Simulation summary

B3LYP-D4/C-PCM gives the second transition state in the aqueous cleavage of the Si-N bond of Si(CH3)(OH)2-NHSiH3 (a cluster model of SiCN) by F⁻ (3 further explicit waters, etchant at 1 mol/L, associative path; at this point: H transfer) a Si–N distance to the leaving group of 1.924 Å and a magnitude of the unstable-mode frequency of 1012 1/cm.
B3LYP-D4/C-PCM predicts that the first transition state in the aqueous cleavage of the Si-N bond of Si(OH)3-NHSiH3 (a cluster model of silicon nitride) by water (helped by ethylenediamine) (3 further explicit waters, etchant at 1 mol/L, associative path; at this point: Si-O forms and H transfer) has a Si–N distance to the leaving group of 1.741 Å, a magnitude of the unstable-mode frequency of 431 1/cm, a bond-forming Si–O distance of 1.953 Å and an entering group–reaction centre–leaving group angle of 87 degrees.
B3LYP-D4/C-PCM gives the second transition state in the aqueous cleavage of the Si-N bond of Si(NHSiH3)(OSiH3)(OH)-NHSiH3 (a cluster model of silicon oxynitride) by F⁻ (3 further explicit waters, etchant at 1 mol/L, associative path; at this point: H transfer) a Si–N distance to the leaving group of 1.928 Å and a magnitude of the unstable-mode frequency of 952 1/cm.
B3LYP-D4/C-PCM predicts that the first intermediate in the aqueous cleavage of the Si-N bond of Si(NH2)3-NHSiH3 (a cluster model of silicon nitride) by H2PO4⁻ (3 further explicit waters, etchant at 1 mol/L, associative path; at this point: adduct) has a Si–N distance to the leaving group of 1.740 Å, a Si–O distance to the incoming group of 1.768 Å and an angle between the newly bound group and the leaving group at the reaction center of 90 degrees.
ωB97X-D3(BJ) predicts that the transition state of the gas-phase protolysis Si(CH3)3(N(CH3)2) + HCl → SiCl(CH3)3 + HN(CH3)2 (reaction path with spin multiplicity 1) has a breaking Si–N bond length of 2.07 Å, a bond order (Mayer) of the Si–N bond undergoing cleavage of 0.60, a breaking H–Cl bond length of 2.20 Å, a bond order (Mayer) of the H–Cl bond undergoing cleavage of 0.09, a r(Si–Cl) for the bond being formed of 2.37 Å and a Mayer bond order of the incipient Si···Cl bond of 0.71.
B3LYP-D4/C-PCM gives the first transition structure in the reaction where HF cleaves the Si–N bond of Si(NHSiH₃)(NH₂)₂–NHSiH₃ (a molecular model of silicon nitride) in water (3 further explicit waters, etchant at 1 mol/L, associative path; at this point: Si-F forms) a Si–N distance to the leaving group of 1.711 Å, a magnitude of the unstable-mode frequency of 101 1/cm, a bond-forming Si–F distance of 2.309 Å and an entering group–reaction centre–leaving group angle of 80 degrees.
B3LYP-D4/C-PCM predicts that the second transition state in the aqueous cleavage of the Si-N bond of Si(NH2)2(OH)-NHSiH3 (a cluster model of silicon nitride) by water (helped by ethylenediamine) (3 further explicit waters, etchant at 1 mol/L, associative path; at this point: H transfer) has a Si–N distance to the leaving group of 1.751 Å and a magnitude of the unstable-mode frequency of 1015 1/cm.
ωB97X-D3(BJ) predicts that the transition state of the gas-phase ligand exchange Cu(iPr-amd) + SiH3N(CH3)2 → Cu(N(CH3)2) + SiH3N(C(CH3)(NCH(CH3)2))(CH(CH3)2) (singlet path, step 1 of 2; iPr-amd: N,N'-diisopropylacetamidinate) has a silicon–nitrogen distance for the bond that the reaction forms of 2.39 Å and a Mayer bond order of the Si–N bond formed in the reaction of 0.34.
B3LYP-D4/C-PCM gives the second transition state in the aqueous cleavage of the Si-N bond of SiF3-NHSiH3 (a cluster model of silicon nitride) by OH⁻ with N(CH3)4⁺ (3 further explicit waters, etchant at 1 mol/L, its parts already together, associative path; at this point: H transfer) a Si–N distance to the leaving group of 1.899 Å and a magnitude of the unstable-mode frequency of 859 1/cm.
B3LYP-D4/C-PCM gives the first intermediate in the aqueous cleavage of the Si-N bond of Si(OSiH3)2(OH)-NHSiH3 (a cluster model of silicon oxynitride) by water (3 further explicit waters, in pure water, associative path; at this point: adduct) a Si–N distance to the leaving group of 1.738 Å.
B3LYP-D4/C-PCM gives the third intermediate in the aqueous cleavage of the Si-N bond of SiF3-N(SiH3)2 (a cluster model of silicon nitride) by water (helped by ethylenediamine) (3 further explicit waters, etchant at 1 mol/L, associative path; at this point: adduct) a Si–N distance to the leaving group of 1.862 Å.
B3LYP-D4/C-PCM predicts that the third transition state in the aqueous cleavage of the Si-N bond of SiF3-NHSiH3 (a cluster model of silicon nitride) by water (helped by H2PO4⁻) (3 further explicit waters, etchant at 1 mol/L, associative path; at this point: Si-O forms) has a Si–N distance to the leaving group of 1.938 Å, a magnitude of the unstable-mode frequency of 94 1/cm, a bond-forming Si–O distance of 2.769 Å and an entering group–reaction centre–leaving group angle of 89 degrees.
B3LYP-D4/C-PCM gives the fourth transition state in the aqueous cleavage of the Si-N bond of SiF3-N(SiH3)2 (a cluster model of silicon nitride) by NH2O⁻ (3 further explicit waters, etchant at 1 mol/L, associative path; at this point: Si-O forms) a Si–N distance to the leaving group of 1.776 Å, a magnitude of the unstable-mode frequency of 99 1/cm, a bond-forming Si–O distance of 2.538 Å and an entering group–reaction centre–leaving group angle of 176 degrees.
B3LYP-D4/C-PCM gives the fourth transition state in the aqueous cleavage of the Si-N bond of Si(NH2)2-NH in the ring Si(NH2)2NH(SiH2NH)2 (a cluster model of silicon nitride) by acid hydrolysis with H3O⁺ (3 further explicit waters, etchant at 1 mol/L, associative path; at this point: H transfer) a Si–N distance to the leaving group of 1.905 Å and a magnitude of the unstable-mode frequency of 398 1/cm.
B3LYP-D4/C-PCM predicts that the fourth transition state in the aqueous cleavage of the Si-N bond of Si(NH2)3-NH2 (a cluster model of silicon nitride) by HF with acetic acid (3 further explicit waters, etchant at 1 mol/L, its parts already together, associative path; at this point: H transfer) has a Si–N distance to the leaving group of 1.960 Å and a magnitude of the unstable-mode frequency of 606 1/cm.
B3LYP-D4/C-PCM gives the first transition structure in the reaction where HF cleaves the Si–N bond of SiF₃–NH₂ (a molecular model of silicon nitride) in water (3 further explicit waters, etchant at 1 mol/L, associative path; at this point: Si-F forms and 2 H transfers) a Si–N distance to the leaving group of 1.685 Å, a magnitude of the unstable-mode frequency of 115 1/cm, a bond-forming Si–F distance of 2.363 Å and an entering group–reaction centre–leaving group angle of 80 degrees.
B3LYP-D4/C-PCM predicts that the second transition state in the aqueous cleavage of the Si-N bond of Si(NH2)3-NHSi(CH3)3 (a cluster model of SiCN) by acid hydrolysis with H3O⁺ (3 further explicit waters, etchant at 1 mol/L, associative path; at this point: H transfer) has a Si–N distance to the leaving group of 1.771 Å and a magnitude of the unstable-mode frequency of 294 1/cm.
B3LYP-D4/C-PCM gives the second transition state in the aqueous cleavage of the Si-N bond of Si(OH)3-NHSi(OH)3 (a cluster model of silicon nitride) by water (3 further explicit waters, in pure water, associative path; at this point: 2 H transfers) a Si–N distance to the leaving group of 2.068 Å and a magnitude of the unstable-mode frequency of 338 1/cm.
B3LYP-D4/C-PCM predicts that the first transition state in the aqueous cleavage of the Si-N bond of Si(OSiH3)3-NHSiH3 (a cluster model of silicon oxynitride) by F⁻ (3 further explicit waters, etchant at 1 mol/L, associative path; at this point: Si-O forms and H transfer) has a Si–N distance to the leaving group of 1.710 Å, a magnitude of the unstable-mode frequency of 88 1/cm, a bond-forming Si–O distance of 2.192 Å and an entering group–reaction centre–leaving group angle of 83 degrees.
ωB97X-D3(BJ) gives the reactant complex of the gas-phase reaction Si(CH3)2(N(CH3)2)2 + cyclo[OSiH2OSiH2OSiH2] → Si(CH3)2(N(CH3)2)(OSiH2OSiH2OSiH2N(CH3)2) (singlet; second reactant: a molecular model of a siloxane ring of three Si; surface modeled: silica) a silicon–nitrogen distance for the bond that the reaction forms of 2.26 Å and a Mayer bond order of the Si–N bond formed in the reaction of 0.37.
B3LYP-D4/C-PCM gives the first transition state in the aqueous cleavage of the Si-N bond of Si(NHSiH3)2F-NHSiH3 (a cluster model of silicon nitride) by HF2⁻ with NH4⁺ (3 further explicit waters, etchant at 1 mol/L, its parts already together, associative path; at this point: Si-F forms) a Si–N distance to the leaving group of 1.713 Å, a magnitude of the unstable-mode frequency of 75 1/cm, a bond-forming Si–F distance of 2.354 Å and an entering group–reaction centre–leaving group angle of 86 degrees.
B3LYP-D4/C-PCM gives the first transition state in the aqueous cleavage of the Si-N bond of Si(OSi(OH)3)(OH)2-NHSiH3 (a cluster model of nitride with silica on it) by water (3 further explicit waters, in pure water, associative path; at this point: Si-O forms) a Si–N distance to the leaving group of 1.863 Å, a magnitude of the unstable-mode frequency of 140 1/cm, a bond-forming Si–O distance of 2.362 Å and an entering group–reaction centre–leaving group angle of 177 degrees.
B3LYP-D4/C-PCM predicts that the fifth transition state in the aqueous cleavage of the Si-N bond of Si(OSiH3)2(NH2)-NHSiH3 (a cluster model of silicon oxynitride) by HF2⁻ (3 further explicit waters, etchant at 1 mol/L, associative path; at this point: Si-N breaks) has a Si–N distance to the leaving group of 2.718 Å and a magnitude of the unstable-mode frequency of 71 1/cm.
B3LYP-D4/C-PCM gives the second intermediate in the aqueous cleavage of the Si-N bond of Si(OH)3-NHSi(OH)3 (a cluster model of silicon nitride) by F⁻ (3 further explicit waters, etchant at 1 mol/L, associative path; at this point: adduct) a Si–N distance to the leaving group of 2.012 Å, a Si–F distance to the incoming group of 1.710 Å and an angle between the newly bound group and the leaving group at the reaction center of 176 degrees.
B3LYP-D4/C-PCM gives the fifth intermediate in the aqueous cleavage of the Si-N bond of Si(NH2)2(OH)-NHSiH3 (a cluster model of silicon nitride) by two HF (3 further explicit waters, etchant at 1 mol/L, its parts already together, associative path; at this point: adduct) a Si–N distance to the leaving group of 1.997 Å.
B3LYP-D4/C-PCM gives the first intermediate in the aqueous cleavage of the Si-N bond of Si(NH2)2-NH in the ring Si(NH2)2NH(SiH2NH) (a cluster model of silicon nitride) by H3PO4 (3 further explicit waters, etchant at 1 mol/L, associative path; at this point: adduct) a Si–N distance to the leaving group of 1.863 Å, a Si–O distance to the incoming group of 1.708 Å and an angle between the newly bound group and the leaving group at the reaction center of 97 degrees.
B3LYP-D4/C-PCM gives the third transition state in the aqueous cleavage of the Si-N bond of Si(NH2)2-NH in the ring Si(NH2)2NH(SiH2NH)2 (a cluster model of silicon nitride) by OH⁻ (3 further explicit waters, etchant at 1 mol/L, associative path; at this point: H transfer) a Si–N distance to the leaving group of 1.914 Å and a magnitude of the unstable-mode frequency of 669 1/cm.
B3LYP-D4/C-PCM predicts that the fourth transition state in the aqueous cleavage of the Si-N bond of Si(OH)3-NHSiF3 (a cluster model of silicon nitride) by HF2⁻ (3 further explicit waters, etchant at 1 mol/L, associative path; at this point: Si-N breaks) has a Si–N distance to the leaving group of 2.289 Å and a magnitude of the unstable-mode frequency of 98 1/cm.
B3LYP-D4/C-PCM predicts that the third transition state in the aqueous cleavage of the Si-N bond of Si(NH2)3-N(SiH3)2 (a cluster model of silicon nitride) by H3PO4 with H3O⁺ (3 further explicit waters, etchant at 1 mol/L, its parts already together, associative path; at this point: Si-O forms) has a Si–N distance to the leaving group of 1.718 Å, a magnitude of the unstable-mode frequency of 93 1/cm, a bond-forming Si–O distance of 2.998 Å and an entering group–reaction centre–leaving group angle of 173 degrees.
B3LYP-D4/C-PCM gives the fifth transition state in the aqueous cleavage of the Si-N bond of Si(CH3)(NH2)2-NHSiH3 (a cluster model of SiCN) by H3PO4 (3 further explicit waters, etchant at 1 mol/L, associative path; at this point: Si-N breaks) a Si–N distance to the leaving group of 2.932 Å and a magnitude of the unstable-mode frequency of 56 1/cm.
B3LYP-D4/C-PCM predicts that the third intermediate in the aqueous cleavage of the Si-N bond of Si(NH2)2F-NHSiH3 (a cluster model of silicon nitride) by water (helped by HF) (3 further explicit waters, etchant at 1 mol/L, associative path; at this point: adduct) has a Si–N distance to the leaving group of 1.713 Å, a Si–O distance to the incoming group of 1.667 Å and an angle between the newly bound group and the leaving group at the reaction center of 127 degrees.
B3LYP-D4/C-PCM predicts that the sixth transition state in the aqueous cleavage of the Si-N bond of Si(NH2)3-N(CH3)SiH3 (a cluster model of SiCN) by acid hydrolysis with H3O⁺ (3 further explicit waters, etchant at 1 mol/L, associative path; at this point: H transfer) has a Si–N distance to the leaving group of 2.002 Å and a magnitude of the unstable-mode frequency of 990 1/cm.